Computed values

interstitial O near the SiO2/Si0.75Ge0.25(001) interface, with the Si0.75Ge0.25 strained to Si (1.7 Å deep in Si0.75Ge0.25 from interface 1, bonded to 3 Si in the +2 charge state and to 2 Si in the 0 state) was studied in HSE06 (remark: one site in one model; one charge is only metastable; this method missed its lab check), where its energy of the +2/0 transition level relative to the valence-band edge of Si0.75Ge0.25 equals -0.59 eV, its CTL (+2/0) depth below the Si0.75Ge0.25 CBM equals 1.50 eV, its Fermi level above the amorphous SiO2 VBM at which charge states +2 and 0 have equal formation energy equals 3.15 eV and its E_CBM(a-SiO2) − ε(+2/0) equals 4.32 eV.
Within HSE06, a Ge vacancy near the interface of HfO2/SiO2 on Si0.75Ge0.25(001) strained to Si (3.1 Å into the Si0.75Ge0.25 from interface 4, the lower (001) face of Si0.75Ge0.25 against SiO2, at a site bonded to 2 Ge + 2 Si) (remark: one site in one model; not converged with the cell's size; this method missed its lab check) is found to have an energy of the +1/0 transition level relative to the valence-band edge of Si0.75Ge0.25 of 0.03 eV, a CTL (+1/0) depth below the Si0.75Ge0.25 CBM of 0.88 eV, a Fermi level above the amorphous HfO2 VBM at which charge states +1 and 0 have equal formation energy of 3.52 eV, an E_CBM(a-HfO2) − ε(+1/0) of 2.03 eV, a Fermi level above the amorphous SiO2 VBM at which charge states +1 and 0 have equal formation energy of 4.09 eV and an E_CBM(a-SiO2) − ε(+1/0) of 3.38 eV.